Simulation summary

Task: estimate the PBEsol result for HfZr2S6 (P-3m1) (-3% biaxial strain in the (0001) plane).
Answer: volume 19 Å³/atom

Q: What does vdW-DF-C09 give for Na₃TaNb₂O₉ (P3̄m1)?
A: The computed smallest direct gap is 1.869 eV.